Simulation summary

## monoclinic IrPt5 (C2/m), under 16 GPa
DFT-PBEsol results
theoretical band gap: 0.00 eV